Calculated properties

Compound	Symmetry	Method	Largest sphere-integrated spin magnetic moment [μ_B]
Li9Co7O16	P-1	r²SCAN+U	0.89